Computed values

crystal; system; functional; remark; E_vac(P+ face) − E_vac(P− face) [eV]
freestanding (101)-oriented HfO2 thin film 8 cation layers thick, cut from the ferroelectric orthorhombic Pca2_1 phase; polar axis c, with 3 HF taken up on each face per 36 Å² cell; PBEsol on r2SCAN+rVV10 geometries; "not checked against measurements; it may have no barrier to the lower form; sensitive to the arrangement of H; only metastable"; -1.94